DFT results

Calculations on lanthanum iron boride (LaFeB) (P4/nmm, tetragonal) with r2SCAN+rVV10 yield an orbital-resolved DOS at E$_F$ for La 5d (eV⁻¹ per La atom) of 0.44, an orbital-resolved DOS at E$_F$ for La 4f (eV⁻¹ per La atom) of 0.045, an orbital-resolved DOS at E$_F$ for Fe 3d (eV⁻¹ per Fe atom) of 0.32 and an orbital-resolved DOS at E$_F$ for B 2p (eV⁻¹ per B atom) of 0.097.

Calculations on Ca2Mn2Zn15 (R-3m) with DFT-r2SCAN yield an orbital-resolved DOS at E$_F$ for Ca 3d (eV⁻¹ per Ca atom) of 0.60, an orbital-resolved DOS at E$_F$ for Mn 3d (eV⁻¹ per Mn atom) of 0.64 and an orbital-resolved DOS at E$_F$ for Zn 3d (eV⁻¹ per Zn atom) of 0.008.